First-principles data

Compound & Symmetry & System & Functional & Remark & γ$_{surf}$ [J m-2] \\
\hline
triclinic NbSb$_3$O$_7$(01$\bar{1}$) & P$\bar{1}$, no. 2 & - & r2SCAN+rVV10 & - & 0.57 \\
monoclinic SrLaMgSbO$_6$(11$\bar{1}$) & Pc, no. 7 & - & r²SCAN & may be polar & 1.51 \\
triclinic ordered Hf$_{0.75}$Zr$_{0.25}$O$_2$(1$\bar{1}$1) & P1, no. 1 & - & r²SCAN & may be polar & 1.64 \\
orthorhombic Tb$_4$RuTe(001) & Pnma, no. 62 & - & r²SCAN & - & 0.79 \\
hexagonal Ca$_2$ZnGe$_3$(40$\bar{4}$1) & P6/mmm, no. 191 & - & r²SCAN & - & 0.71 \\
Sc3GaN2 & P63/mmc & (10-11) surface & r²SCAN & - & 1.56 \\
tetragonal Fe$_8$Zn(301) & I4/mmm, no. 139 & - & r²SCAN & - & 2.32 \\
hexagonal AuGaSn(10$\bar{1}$2) & P$\bar{6}$m2, no. 187 & - & r²SCAN & - & 0.52 \\
orthorhombic SrGe$_6$N$_8$(010) & Imm2, no. 44 & - & r²SCAN & - & 1.65 \\
CsSb2F7 & C2/c & (11-1) surface & r²SCAN & - & 0.13 \\
orthorhombic RhPdSn(010) & Pnma, no. 62 & - & r²SCAN & - & 1.46 \\
monoclinic SbAs$_3$Te$_6$(401) & Cm, no. 8 & - & r2SCAN+rVV10 & - & 0.22 \\
tetragonal Y$_5$Ir$_4$Ge$_{10}$(001) & P4/mbm, no. 127 & - & r²SCAN & - & 1.49 \\
Sr(SH)I & P63mc & (10-10) surface & r2SCAN+rVV10 & - & 0.34 \\
monoclinic Sr$_2$OsTaO$_6$(110) & C2/m, no. 12 & - & r²SCAN & - & 1.33 \\
tetragonal Sr$_2$NiWO$_6$ (strontium nickel tungstate) & I4/m, no. 87 & (001) face & r²SCAN & - & 1.33 \\